First-principles data

Task: estimate the HSE06 (partly with r2SCAN force constants) + T-matrix and Boltzmann transport result for Se on C's site in C (space group Fd-3m) (charge +2, no free-carrier scattering, 1e20 defects/cm³) (remark: the same calculation in r2SCAN missed its lab check on dopants that give free carriers; from a small supercell, whose images affect the defect strongly).
Answer: average phonon-defect relaxation rate 1/τ at 4 THz, force-constant change only 0.057 ns⁻¹, average phonon-defect relaxation rate 1/τ at 6 THz, force-constant change only 0.31 ns⁻¹, average phonon-defect relaxation rate 1/τ at 8 THz, force-constant change only 1.1 ns⁻¹, average phonon-defect relaxation rate 1/τ at 12 THz, force-constant change only 7.2 ns⁻¹, average phonon-defect relaxation rate 1/τ at 16 THz, force-constant change only 49 ns⁻¹ and average phonon-defect relaxation rate 1/τ at 24 THz, force-constant change only 62 ns⁻¹

Q: What does optB88-vdW//rev-vdW-DF2 give for the reaction SiHN(C(CH3)(NCH(CH3)2))(CH(CH3)2)* → SiN(C(CH3)(NCH(CH3)2))(CH(CH3)2)* + H* on Co(0001) (remark: not checked against measurements)?
A: The ΔE_rxn (species adsorbed separately) is -0.34 eV.

Q: What does PBEsol give for Si at the symmetric [1-210] tilt grain boundary with (20-21) boundary plane in hcp Ru (0.72 nm² per solute atom) (remark: the same calculation in r2SCAN missed its lab check)?
A: The segregation energy at the most stable site, relative to a substitutional site in bulk Ru (negative = favorable segregation) is -0.68 eV.

Q: What does transition-state theory on ωB97M-V//r2SCAN+rVV10 give for the reaction O-H* + HfCl4 → O-HfCl3* + HCl at a full inhibitor layer of CF3COOH (bound by CF3COOH + OH* → C2O2F3* + H2O; 4.2 per nm²), less one molecule per cell, on a-HfO2 with an OH site density of 6.7 sites/nm² (at a gas pressure of 10 Pa, in a 1.19 nm² simulation cell) (remark: not checked against measurements; from a constrained structure, not a true saddle; one patch of a glass that a learned potential made; the products lie above the transition state; with estimated vibrations)?
A: The log10 of the net turnover frequency in s⁻¹ at 150 °C, neglecting competing reactions is -0.8, the log10 of the net turnover frequency in s⁻¹ at 250 °C, neglecting competing reactions is -0.7 and the log10 of the net turnover frequency in s⁻¹ at 350 °C, neglecting competing reactions is -0.7.

Task: estimate the r2SCAN result for Si:As (Fd-3m, [As] = 9.2×10²⁰ cm⁻³, 1.85% of Si sites) (neutral dopants arranged periodically, fixed undoped r2SCAN cell, without spin-orbit interaction) (remark: not checked against measurements).
Answer: E_F − E_CBM of the pure host at equal electron concentration with a homogeneous compensating background charge 0.260 eV

Q: What does ωB97M(2) with measured sublimation enthalpies and rev-vdW-DF2's formation energy of the solid give for the reaction Pt(PF3)4(g) + SiH3CH3(g) → PtSi(s) + 4 PF3(g) + H2(g) + CH4(g) (remark: the same calculation in ωB97M-V missed its lab check)?
A: The reaction enthalpy at 298 K is 0.23 eV.

Task: estimate the harmonic transition-state theory on r2SCAN+rVV10//rev-vdW-DF2 result for the reaction Si3H8* → SiH3SiHSiH3* + H* on Si-terminated IrSi(011) (axes b < a < c) (remark: the same calculation in rev-vdW-DF2 missed its lab check on barriers; it probably has a faster way to split; no saddle was found on the path).
Answer: log₁₀ of the surface reaction probability per collision from the gas phase at 300 °C 0.0

Q: What does ωB97M-V//ωB97X-D3(BJ) give for the reaction GeOCl2⁺(g) → GeCl2⁺(g) + O(g) (remark: not checked against measurements)?
A: The energy of dissociation at 0 K is 2.98 eV.

Task: estimate the r2SCAN+rVV10 result for a C atom (bonded to 3 H and Al; one of 2 alike) of intact adsorbed AlMe2(OiPr) on Mo(110)-(2×1)-O (θ = 1/2, 3-fold hollow sites) (adsorbed at a surface density of 0.89 × 10¹⁴ per cm²) (remark: at best metastable, as a reacted form is lower).
Answer: distance from C to its nearest bonded H neighbour 1.09 Å, max. C-H bond distance 1.10 Å, d(C–Al) 1.95 Å and height along the surface normal, measured from the adsorbate-free slab's topmost heavy atom 3.0 Å

Task: estimate the r2SCAN-D4//ωB97X-D3(BJ) result for the gas-phase dissociation CH2C≡CH → CH2C + CH (parent molecule: propargyl radical) (remark: not checked against measurements).
Answer: bond dissociation energy at 0 K 7.25 eV

Q: What does RPBE ΔSCF on r2SCAN+rVV10 geometries give for a B atom (bonded to 3 O) of gaseous trimethoxyborane (B(OMe)3) (isolated molecule)?
A: The B 1s core-electron binding energy (CEBE) relative to vacuum after calibration to a single measured line is 197.85 eV and the E_B(B 1s) − E_B(B 1s of B bonded to 3 Cl in gas-phase BCl3) is -2.13 eV.

Task: estimate the HSE06 result for OH on P's site in free-standing monolayer phosphorene (remark: the carrier is lower when delocalised; such values missed their lab check).
Answer: transition level ε(-1/0) measured from the VBM 2.15 eV, transition level ε(-1/0) measured down from the CBM -0.55 eV and vacuum-referenced (0/-1) charge transition level -3.31 eV

Q: What does ωB97X-D3(BJ) give for gaseous Ti(NH2)3⁺ (singlet, cation of: triamidotitanium)?
A: The ZPE is 2.060 eV.

Q: What does r2SCAN+rVV10//rev-vdW-DF2 give for the reaction 3 Mo(CO)6(g) + 2 SiHCl3(g) → Mo3Si(s) + SiCl4(g) + 18 CO(g) + 2 HCl(g) (remark: this method missed its lab check, putting depositions too far uphill)?
A: The reaction energy (electronic) is 15.98 eV, the reaction free energy at 200 °C with each gas at 1 bar is 4.19 eV, the reaction free energy at 300 °C with each gas at 1 bar is 1.95 eV and the reaction free energy at 400 °C with each gas at 1 bar is -0.26 eV.

Q: What does HSE06 (partly with r2SCAN force constants) + T-matrix and Boltzmann transport give for the Mg interstitial (Mg_i) in Si-I (q = +2, defect density 1×10²⁰ cm⁻³, without phonon-carrier scattering) (remark: the same calculation in r2SCAN missed its lab check on dopants that give free carriers)?
A: The 300 K lattice thermal conductivity with phonon MFPs boundary-limited to 20 nm is 14.0 W m⁻¹ K⁻¹, the 300 K lattice thermal conductivity with phonon MFPs boundary-limited to 100 nm is 30.1 W m⁻¹ K⁻¹ and the 300 K lattice thermal conductivity with phonon MFPs boundary-limited to 1000 nm is 58.8 W m⁻¹ K⁻¹.

Task: estimate the LAK on r2SCAN geometries result for an O atom (bonded to 2 Ga and 1 Zn; 3.69 Å from the defect) at an O vacancy (charge 0; the missing O was bonded to 2 Ga and 1 Zn; nearest metals Ga at 1.5 Å, Ga at 1.6 Å, Zn at 2.1 Å, Zn at 3.4 Å and Ga at 3.5 Å) in amorphous In-Ga-Zn oxide (In:Ga:Zn = 1:2:1) (remark: such values missed their lab check; a learned potential made the glass).
Answer: ¹⁷O quadrupole coupling C_Q (eQV_zz/h) 5.82 MHz

Task: estimate the a mean-field microkinetic model on r2SCAN+rVV10//rev-vdW-DF2 (worse than guessing on published processes) result for thermal ALD of Rh on Rh(211) using Rh(acac)(CO)2 and NH3 (doses: 10 Pa for 2 s then 100 Pa for 10 s, with 5 s purges, acac: acetylacetonate) (remark: this model missed its lab check; every site acts as a step edge in the model; the precursor already loosens a ligand as it lands; the model has no sink for the precursor's carbon, so any that stays limits growth; saturation is unsure, as dense layers rebuild the surface; the slab's lower magnetic state isn't used).
Answer: bottom of the ALD process temperature window, scan of 50–400 °C 375 °C

Task: estimate the PBEsol result for FeB-type HfSi (remark: not checked against measurements).
Answer: ballistic-limit conductance per cross-sectional area, current crossing the (111) plane 0.249 ×10¹⁵ S/m² and ballistic conductance per area, mean over all planes 0.245 ×10¹⁵ S/m²

Task: estimate the HSE06 on r2SCAN geometries result for a Ga atom (neighbours O at 1.86, 1.90, 1.92, 2.03 and 2.05 Å; nearest metal Zn at 2.70 Å; 3.94 Å from the defect) at interstitial H (charge +1; as a hydroxyl; nearest metals Zn at 2.5 Å, In at 2.7 Å, In at 2.7 Å, In at 2.7 Å and Zn at 2.9 Å) in amorphous In-Ga-Zn-O (In:Ga:Zn = 2:1:3) (remark: such values missed their lab check; a learned potential made the glass; includes a lasting rearrangement of the glass).
Answer: ⁷¹Ga quadrupole coupling C_Q (eQV_zz/h) -27.3 MHz and electric-field-gradient (EFG) asymmetry η 0.45

Task: estimate the HSE06 result for Nb on W's site in free-standing monolayer 2H-WTe2 (remark: depends on the cell's size; not checked against measurements).
Answer: neutral-defect formation energy versus bcc Nb and bcc W -1.21 eV

Task: estimate the ωB97M-V//ωB97X-D3(BJ) result for gaseous Si(SiCl3)Cl (name: chloro(trichlorosilyl)silicon).
Answer: vertical ionization potential 8.94 eV and IP_ad 8.48 eV

Task: estimate the DD-RSH-CAM result for Ru on Sr's site in cubic SrTiO3 (space group Pm-3m) (remark: less sure for a partly filled d or f shell).
Answer: transition level ε(0/+1) measured from the VBM 2.87 eV, transition level ε(0/+1) measured down from the CBM 1.40 eV, transition level ε(-1/0) measured from the VBM 3.65 eV and transition level ε(-1/0) measured down from the CBM 0.61 eV

Task: estimate the ωB97M-V//ωB97X-D3(BJ) result for the gas-phase dissociation SiF3(NEt2)⁺ → SiF3 + NEt2⁺ (rearranged) (remark: not checked against measurements).
Answer: energy of dissociation at 0 K 0.98 eV

Q: What does B2GP-PLYP-D3(BJ)//ωB97X-D3(BJ) give for dissociative electron attachment to gas-phase MoCl2(NH2) yielding MoCl(NH2)⁻ + Cl (remark: not checked against measurements; a ground state's spin is unsure)?
A: The thermodynamic energy threshold E_thr at 0 K is 3.11 eV.